First-principles data

r²SCAN predicts that NiRh2Al3 (P-3m1) has an electronic density of states near the Fermi level (within about 0.2 eV) of 0.594 states/eV per atom.